Calculated properties

With PBEsol, we obtain for Ag1 In3 Zr4 (space group No. 123) a stiffness matrix element C33 of 150.0 GPa, a stiffness matrix element C44 of 82.04 GPa, a Poisson's ratio (Voigt–Reuss–Hill average) of 0.294, a polycrystalline P-wave velocity of 4.631 km s⁻¹, a v_t (polycrystal) of 2.500 km s⁻¹ and a θ_D from elastic constants of 302.6 K.
Calculations on Zn3Hg4STe6 (space group R3m) with PET-OMAD-S (machine-learned potential) yield a softest optical mode frequency at q = 0 (negative if unstable) of 13.29 cm-1.
With PBEsol, we obtain for O1 Sr1 Te1 Zn1 (space group No. 186) a CBM effective mass of 0.18 m_e.
With RPA@r2SCAN, we obtain for Al1 Mg2 O4 (space group No. 139) a heat of formation of -2.50 eV/atom.